Computed values

| compound | space group | system | method | result |
|---|---|---|---|---|
| ordered In0.4Al0.6P (100) surface | Imm2 | 6.0 Å film | PBEsol | theoretical band gap 0.48 eV |
| ordered Si0.5Ge0.5 (001) surface | C2/m | 13.4 Å film, hydrogen-capped | PBEsol | ionization energy 4.67 eV |
| GeSi2N4 | Pm | - | PBEsol | volume 11.1 Å³ per atom |
| diamond cubic Si | Fd-3m | (110) surface, 9.6 Å film, hydrogen-capped | PBEsol | ionization energy 4.68 eV |